First-principles data

1. TiTaMo4 (Cmmm): DFT (PBEsol) resistivity at 300 K 5.8 μΩ cm
2. tetragonal intermetallic Ni3Ga2Al (P4/mmm): DFT (r2SCAN) resistivity at 300 K 9.0 μΩ cm
3. Ti3AlC2N2 (P3m1): DFT (PBEsol) resistivity at 300 K 26.0 μΩ cm
4. cubic intermetallic MgIrCuAl (F-43m): DFT (PBEsol) resistivity at 300 K 6.2 μΩ cm
5. orthorhombic intermetallic Sr2Cu2Ag (Immm): DFT (r2SCAN) resistivity at 300 K 27.8 μΩ cm
6. rhombohedral Zr2CO (R-3m), uniaxial strain ∥ [0001]: -1%: DFT (r2SCAN) resistivity at 300 K 16.7 μΩ cm
7. TaVN (P31m): DFT (PBEsol) resistivity at 300 K 32.0 μΩ cm
8. tetragonal intermetallic W2Al (I4/mcm): DFT (r2SCAN) resistivity at 300 K 48.8 μΩ cm
9. rhombohedral intermetallic SrAg2Zn (R3m): DFT (r2SCAN) resistivity at 300 K 15.3 μΩ cm
10. orthorhombic intermetallic HfAu4Zn (Cmmm): DFT (PBEsol) resistivity at 300 K 22.3 μΩ cm
11. tetragonal intermetallic TiTaNbAl5 (P4/mmm): DFT (r2SCAN) resistivity at 300 K 16.9 μΩ cm
12. BaZnIn (C2/m): DFT (PBEsol) resistivity at 300 K 88.8 μΩ cm
13. tetragonal intermetallic LaRuSn (P4/nmm): DFT (r2SCAN) resistivity at 300 K 110.9 μΩ cm
14. tetragonal intermetallic VTa3 (P4/mmm), in the VW3 lattice: DFT (PBEsol) resistivity at 300 K 12.7 μΩ cm
15. AgCu2 (I4/mmm): DFT (PBEsol) resistivity at 300 K 2.4 μΩ cm
16. tetragonal Ag2CuSiS4 (I-4): DFT (PBEsol) resistivity at 300 K 133.9 μΩ cm
17. tetragonal intermetallic Ca2AgAl7 (P-4m2), in the La2AgAl7 lattice: DFT (PBEsol) resistivity at 300 K 17.6 μΩ cm
18. orthorhombic intermetallic SrCaAg2 (Amm2): DFT (PBEsol) resistivity at 300 K 12.1 μΩ cm
19. hcp cadmium metal: DFT (PBEsol) (remark: doubtful: it relaxed to a cell whose proportions differ from the given one's by over 8%) resistivity at 300 K 8.3 μΩ cm [experimental value: resistivity 6.83 μΩ cm (273 K)]
20. cubic intermetallic ScRu2Ga (Fm-3m), in the ScCu2Ga lattice: DFT (r2SCAN) resistivity at 300 K 30.1 μΩ cm
21. tetragonal zirconium tungsten silicide Zr2WSi2 (P4/mbm): DFT (PBEsol) resistivity at 300 K 35.7 μΩ cm
22. orthorhombic intermetallic Ti2TaSn (Ama2): DFT (r2SCAN) (remark: doubtful) resistivity at 300 K 165.9 μΩ cm
23. tetragonal barium yttrium nickel silicide BaYNi2Si2 (P4mm): DFT (PBEsol) resistivity at 300 K 48.5 μΩ cm
24. Cu6ZnAl (P-6m2): DFT (PBEsol) resistivity at 300 K 3.9 μΩ cm
25. HfNb3CN3 (P3m1), on the lattice of HfZr3CN3: DFT (PBEsol) resistivity at 300 K 45.6 μΩ cm
26. tetragonal intermetallic HfZrSn (I4mm), in the HfNbSn lattice: DFT (r2SCAN) resistivity at 300 K 34.3 μΩ cm
27. tetragonal intermetallic LaAuIn5 (P4/mmm): DFT (PBEsol) resistivity at 300 K 20.6 μΩ cm
28. Ti6C3N2 (C2/m): DFT (PBEsol) resistivity at 300 K 18.2 μΩ cm
29. tetragonal Hf4C3N (P4/mmm): DFT (PBEsol) resistivity at 300 K 14.4 μΩ cm
30. SrCuGe (P-6m2): DFT (r2SCAN) resistivity at 300 K 21.6 μΩ cm
31. ZrNi2Si2 (I4/mmm), -0.75% uniaxial strain along [001]: DFT (PBEsol) resistivity at 300 K 12.2 μΩ cm
32. tetragonal intermetallic Hf2CuIn (P4/mmm): DFT (r2SCAN) resistivity at 300 K 60.9 μΩ cm